Simulation summary

We ran DFT (PBEsol) on the neutral point defect V_O in TlCoB₂O₆ (R-3) (pure-element reservoirs, 30-atom supercell) (remark: doubtful) and found that its formation energy is 3.82 eV.
When a neutral Nb vacancy (site 4 of 5) in TaNb14Rh (P4/mmm) (32-atom cell, from the pure elements) is calculated with hybrid DFT (HSE06) (remark: doubtful: it includes the strain energy of another functional's geometry), the formation energy is 2.28 eV.